Simulation summary

Q: What does LAK on r2SCAN geometries give for an O atom (bonded to 1 Ga and 2 Zn at 1.80 to 1.97 Å) in amorphous InGaZnO4 quenched at 270 K/ps (pristine structure from quench run 3) (remark: such values missed their lab check; a learned potential made the glass)?
A: The ¹⁷O quadrupole coupling C_Q (eQV_zz/h) is 3.64 MHz.